Q: What does mBJ give for In4Ga3As3Sb4 (Cm)?
A: The calculated VBM–CBM gap is 0.42 eV.

Q: What does DFT-PBEsol give for Ca2HgSb (Fm-3m) (+3% isotropic strain within the (111) plane)?
A: The volume per atom is 28.0 Å³/atom.

Task: estimate the SevenNet-0 (machine-learned potential) result for V3Co (Pm-3n) (-0.8% biaxial strain in the (001) plane).
Answer: volume per atom 12.5 Å³/atom

Task: estimate the WC result for a 2D sheet of CdF2 (strained +1% along both in-plane axes) (remark: doubtful).
Answer: harmonic average of the effective mass of holes over crystal directions 1.991 m0